Simulation summary

a-Si–Se (41 at.% Si and 59 at.% Se)
functional: r²SCAN with HSE06's shift
remark: a learned potential made the glass
refractive index at 1550 nm: 2.240